{"formula": "L10 FeNi", "sg": "P4/mmm", "case": "(110) slab, film 3.5 angstroms in thickness", "xc": "mBEEF", "near-Fermi-level density of states (DOS, window half-width ≈ 0.2 eV) [states/eV per atom]": 0.885, "spin polarization P close to the Fermi level [%]": -68.72, "maximum local spin moment [μ_B]": 3.057}